Calculated properties

| Formula | Symmetry | Functional | Heat of formation [eV per atom] |
|---|---|---|---|
| WCrSi3C5 | P3m1 | PBEsol | 0.2 |